Computed values

Compound & Symmetry & Theory & Result \\
\hline
In₂MgSe₂Te₂ & #5 & PET-OMat-S (machine-learned potential) & isotropic shear modulus μ (Hill approximation) 13.31 GPa; Hill-averaged Young's modulus 33.59 GPa; Hill-averaged Poisson ratio 0.262; longitudinal acoustic velocity (polycrystalline average) 2.948 km s⁻¹; shear sound speed (polycrystalline) 1.674 km s⁻¹; θ_D from the mean sound velocity 172.2 K \\
LaScO3 & R-3 & hybrid DFT (HSE06) & isotropic shear modulus μ (Hill approximation) 50.88 GPa; Hill-averaged Young's modulus 136.1 GPa; C11 239.5 GPa; C12 128.2 GPa; C13 91.67 GPa; C33 178.8 GPa \\